Computed values

When Li2PdAu (P4/mmm, #123) is calculated with r2SCAN meta-GGA, the rigidity modulus is 30 GPa and the elastic modulus (E) is 80 GPa.
When MnCu3 (P4/mmm, #123) is calculated with r2SCAN meta-GGA, the mass density is 8.35 g cm⁻³, the energy relative to the most stable decomposition products is 33 meV/atom, the cohesive energy of the solid is 3.74 eV atom⁻¹ and the N(EF) is 0.35 per eV per atom.
When Tl2ReO3F3 (P3m1, #156) is calculated with HSE06 hybrid DFT, the computed band gap Eg is 3.84 eV.
We ran r2SCAN+U on Pb2ZnCoGe2O8 (P3, #143) and found that its cell volume per atom is 15.3 Å^3/atom.
We ran r2SCAN+U on W3O8 (P21, #4) and found that its ΔHf is -2.07 eV atom⁻¹. In experiments on W3O8 (phase not stated), the formation enthalpy is -2270 kJ/mol.
We ran r2SCAN meta-GGA on Fe4AlSi3 (P4/mmm) and found that its ΔHf is -0.28 eV atom⁻¹.
When LiSr3CeMgCd4As7 (R3m, #160) is calculated with r2SCAN meta-GGA (remark: the magnetic order is undecided), the magnetization M is 0.00 μB per atom.
When SrMgSnO4 (Pmc21) is calculated with HSE06 hybrid DFT, the computed band gap Eg is 4.43 eV.
When Pa2PbC (P63/mmc, #194) is calculated with r2SCAN meta-GGA, the rigidity modulus is 48 GPa and the elastic modulus (E) is 123 GPa.
When a (21-30)-oriented Pd3Pb2Sb surface (P63/mmc, #194) is calculated with GGA-PBEsol, the vacuum work function is 4.40 eV.
When Hf2BeB3 (P6/mmm, #191) is calculated with r2SCAN meta-GGA, the cell volume per atom is 10.5 Å^3/atom.
When ZnSb2O4 (P21/c, #14) is calculated with r2SCAN+rVV10, the mass density is 5.79 g cm⁻³, the energy relative to the most stable decomposition products is 52 meV/atom and the cohesive energy of the solid is 4.14 eV atom⁻¹.
We ran HSE06+D3 on ordered Sn0.5Ge0.5Te (R3m, #160) and found that its computed Eg^dir is 0.68 eV, its mass density is 6.33 g cm⁻³ and its energy relative to the most stable decomposition products is 18 meV/atom.
When NdRhGe3 (I4mm) is calculated with linear response in r2SCAN, the electron-phonon coupling strength is 0.42.
When InGe2As (Pmm2, #25) is calculated with r2SCAN+rVV10, the magnetization M is 0.00 μB per atom.
When In4C6Te5 (P3m1) is calculated with r2SCAN+rVV10, the ΔHf is -0.23 eV atom⁻¹.
When Ti2NbHgB4 (P-6m2, #187) (spin-orbit: if heavy) is calculated with the bands' velocities (r2SCAN, with PBEsol's spin-orbit correction), the r2SCAN plasma energy including any spin-orbit correction is 3.77 eV.
We ran HSE06 hybrid DFT on MnCoP4 (P21212, #18) and found that its computed band gap Eg is 0.24 eV.
When Ta3Ga2 (P4/mbm, #127) is calculated with r2SCAN+rVV10, the cell volume per atom is 16.3 Å^3/atom.
When CuCdZnAlTe4 (Pc, #7) is calculated with r2SCAN meta-GGA, the mass density is 5.49 g cm⁻³, the energy relative to the most stable decomposition products is 10 meV/atom and the cohesive energy of the solid is 2.87 eV atom⁻¹.
We ran r2SCAN meta-GGA on ZnO (F-43m) (temperature: 300) and found that its phonon thermal conductivity κph in the direction where it is highest, from the Boltzmann equation with r2SCAN at 300 K is 53.18 W/(m·K), its mean κ_lat at 300 K with no phonon–isotope scattering (r2SCAN phonon BTE) is 59.76 W/(m·K), its τ_4ph⁻¹/τ_tot⁻¹ for heat-carrying modes (r2SCAN-BTE, T = 300 K) is 13.5 %, its mean free path above which phonons carry half of the heat at 300 K (Boltzmann transport, r²SCAN) is 122.6 nm, its lattice thermal conductivity along the a axis at 300 K from the Boltzmann transport equation with r2SCAN is 53.18 W/(m·K) and its BTE-calculated b-direction phonon thermal conductivity κph at 300 K in r2SCAN is 53.18 W/(m·K). Experiment gives ZnO (wurtzite, P63mc) a thermal conductivity of 60 W/(m K) (in the basal plane).
We ran G0W0 with spin-orbit coupling on LaAuO2 (R-3m, #166) and found that its computed band gap Eg is 3.77 eV.
When Be2SnSiP4 (I-4) is calculated with r2SCAN meta-GGA, the cell volume per atom is 18.2 Å^3/atom.
We ran r2SCAN meta-GGA on ZrMnCo2As2 (I-42d) and found that its cell volume per atom is 15.5 Å^3/atom.